compound & symmetry & method & result \\
\hline
PbRuO3 & No. 221 & r2SCAN meta-GGA & density of states N(E) averaged over approximately EF ± 0.2 eV 0.278 states/eV per atom; spin polarization around the Fermi energy -49.49 %; highest spin magnetic moment among all atomic sites 1.125 μB \\
CoAu2Ag & No. 12 & revPBE & density of states N(E) averaged over approximately EF ± 0.2 eV 0.892 states/eV per atom; mean Fermi velocity ⟨vF⟩ 3.058 10⁵ m/s; spin polarization around the Fermi energy -67.21 %; highest spin magnetic moment among all atomic sites 1.810 μB \\